Simulation summary

Within HSE03, Ta1 Ti1 Zn4 (Pmmm) is found to have a volume per atom of 15.3 Å3/atom.
Co1 Fe2 Pb1 (F-43m) was studied in BEEF-vdW, where its volume per atom equals 14.5 Å3/atom.
Within DFT (PBEsol), As3 Ga3 In1 Sb1 (Pm) (cell parameters taken from InGa3P3Sb) is found to have a lowest q = 0 optical phonon frequency ν_opt (minus sign if imaginary) of 19.93 1/cm.
Within BLYP, NaCl-type BaSe is found to have a calculated bandgap energy of 2.42 eV. As measured, BaSe (Fm-3m) has a band gap of 3.7 eV.
LuAlBr6 (C2) was studied in GAM, where its CBM effective mass equals 0.58 m0.
Within r2SCAN meta-GGA, ZrInAl2 (I-4m2) is found to have a product of resistivity and electron mean free path in the ab plane of 16.84 10⁻¹⁶ Ω m² and a ρ0λ along c of 17.43 10⁻¹⁶ Ω m².
Within DFT (PBEsol), Cs1 K1 Se1 (P42/mmc) (cell parameters taken from CsKS) (remark: without LO-TO splitting) is found to have a maximum zone-center phonon frequency (no LO-TO splitting) of 141 1/cm.
Within DFT (PBEsol), Hf1 Mg2 Ta1 (P4/mmm) is found to have a bulk elastic modulus of 90 GPa.
Hf2AlC (R-3m) was studied in PET-OMat-S (machine-learned potential) (remark: without LO-TO splitting), where its maximum zone-center phonon frequency (no LO-TO splitting) equals 596 1/cm.
Cd1 K2 S4 Sn1 (C2) (-0.8% strain applied along the [010] axis) was studied in r2SCAN meta-GGA, where its longest K–X distance (X = first-shell neighbor) equals 3.549 Å and its ⟨ε⊥⟩ equals 0.299 %.
alpha-WP2 ((100) in-plane biaxial strain of +1.5%) was studied in DFT (PBEsol), where its electronic DOS in a window of about ±0.2 eV centered on the Fermi energy equals 0.279 states/eV per atom, its strain energy equals 7.886 meV per atom and its average of the two in-plane principal stresses (tension taken as positive) equals 5.755 GPa.
Within optPBE-vdW, Ba1 Si1 Sn1 Zn2 (I4mm) (cell parameters taken from BaZn2AlSn) is found to have an electronic DOS in a window of about ±0.2 eV centered on the Fermi energy of 0.265 states/eV per atom.
Hg1 S1 Sn1 Te1 (C2/m) was studied in r2SCAN meta-GGA, where its ρ_calc equals 7.403 g/cm3, its nearest-neighbor distance averaged over all atoms equals 2.867 Å, its length of lattice vector a equals 13.78 Å, its b-axis length equals 4.171 Å, its c-axis length equals 7.519 Å and its lattice parameter β (conventional cell) equals 96.16 degrees.
Within DFT (PBEsol), hcp Ir (remark: doubtful) is found to have a ⟨vF⟩ of 5.362 10⁵ m/s.
B1 Cu2 Ga1 Te4 (I-4) (+0.5% strain applied along the [100] axis) was studied in B3PW91, where its calculated bandgap energy equals 1.96 eV.
Within rVV10, As2 F2 O6 Zr1 (P-3m1) is found to have a calculated direct gap Eg,dir of 3.393 eV.
Pt1 S1 (P42/mmc) (-0.5% strain applied along the [100] axis) was studied in GFN1-xTB (tight binding), where its lowest q = 0 optical phonon frequency ν_opt (minus sign if imaginary) equals 75.90 1/cm.
Within DFT (PBEsol), Mg2CdO3 (P-6m2) is found to have a volume per atom of 12.8 Å3/atom.
Within DFT (PBEsol), LiFeF6 (R-3) (+1.8% shear strain between [0001] and [11-20]) is found to have a maximum atom-resolved spin moment of 2.217 Bohr magnetons, a strain energy of 0.209 meV per atom and a shearing stress (τ) of 0.314 GPa.
Within PET-OMat-S (machine-learned potential), CuCo5 (P-62m) is found to have an E_f of 0.07 eV/atom.
Within DFT-LDA, Cs2OsZnC6N6 (Fm-3m) is found to have a CBM effective mass of 0.53 m0.
Al3P2As (P3m1) (+1.5% uniaxial strain along [1-100]) was studied in HSE06+BSE, where its 589 nm refractive index with excitonic contributions included equals 3.224.
Within HSE06 hybrid DFT, P1 Sn1 Sr1 (P4/nmm) is found to have an electronic DOS in a window of about ±0.2 eV centered on the Fermi energy of 0.228 states/eV per atom.
Within DFT (PBEsol), Cu4 Fe1 S4 (I-42m) (4.5 GPa) is found to have a total magnetic moment per atom of 0.44 Bohr magnetons per atom.
Within r2SCAN meta-GGA, Cl4 I2 K2 S1 (I4/m) is found to have an E_f of -1.03 eV/atom.
Within PET-OMat-S (machine-learned potential), Cd1 Mg2 Se5 Zn2 (Imm2) is found to have a lowest q = 0 optical phonon frequency ν_opt (minus sign if imaginary) of 39.58 1/cm, a κl,avg (300 K) of 6.569 W m⁻¹ K⁻¹ and a mean phonon thermal conductivity κph at 300 K, excluding phonon-isotope scattering of 6.802 W m⁻¹ K⁻¹.
Na1 O9 Rb2 Ta3 (P-3m1) was studied in r2SCAN meta-GGA (remark: without LO-TO splitting), where its maximum zone-center phonon frequency (no LO-TO splitting) equals 895 1/cm.
Within DFT (PBEsol), Hf2NbAs (P4/mmm) is found to have an elastic modulus C13 of 88.98 GPa, an elastic modulus C33 of 238.6 GPa, an elastic modulus C44 of 80.36 GPa, a Poisson's ratio (Hill) of 0.276, a polycrystalline longitudinal sound velocity of 4.555 km/s and a polycrystalline shear wave velocity of 2.534 km/s.
Cd1 In1 Pt2 (Pmm2) was studied in PET-OMat-S (machine-learned potential), where its E_f equals -0.36 eV/atom.
Within PBEsol+U, Ga1 N4 P1 Zn2 (I-4) is found to have a volume per atom of 10.2 Å3/atom.
Ag1 Cl6 Ir1 Rb2 (I4/m) was studied in HSE06 hybrid DFT, where its bulk elastic modulus equals 27 GPa.
Within HSE06 hybrid DFT, Ga2 La1 Ti2 (I4/mmm) is found to have a total magnetic moment per atom of 0.63 Bohr magnetons per atom.